Compound, Space group, Functional, Calculated excess of the least direct gap over the band gap by DD-RSH-CAM [eV]
chalcopyrite BeSiAs2, "I-42d, no. 122", DD-RSH-CAM with spin-orbit coupling, 0.01